low-density amorphous structure of InGaZnO4 at 5.24 grams per cubic centimetre, H atom (neighbours Ga at 1.57 Å (which has 3 O), Zn at 1.87 Å (2 O); nearest O at 2.83 and 2.83 Å; H at 2.24 Å) at an O vacancy holding two H (charge 0; as two H on metals; the missing O was bonded to 2 Ga and 1 Zn; nearest metals Zn at 1.7 Å, Ga at 2.0 Å, Ga at 2.7 Å, Zn at 2.8 Å and Zn at 3.5 Å) by LAK on r²SCAN geometries (remark: such values missed their lab check, which had only other elements; a learned potential made the glass; includes a lasting rearrangement of the glass) -> nuclear quadrupole coupling constant C_Q of ²H 0.081 MHz, quadrupolar asymmetry parameter ηQ 0.23